Q: What does r2SCAN ΔSCF on r2SCAN+rVV10 geometries give for a surface Ge atom (bonded to 3 Ge, and to C of the adsorbate; level with the adsorbate-free surface's top heavy atom) beside the adsorbed product of the step Ge-H* + AlMe2(OiPr) → Ge-Me* + AlHMe(OiPr) on Ge(100)-(2×1), with one H on each dimer atom (coverage 0.78 per nm²) (remark: a 3p hole stands in for the 3d one; the product may have lower forms)?
A: The Ge 3d5/2 core ionization energy (relative to the vacuum level of the surface with no adsorbate, calibrated using one experimental peak) is 33.79 eV, the Ge 3d5/2 binding energy shift relative to the substrate peak is 0.13 eV, the initial-state contribution to the Ge 3d5/2 core-level shift relative to the substrate peak is -0.05 eV and the screening component of the substrate-referenced germanium 3d5/2 binding-energy shift is 0.18 eV.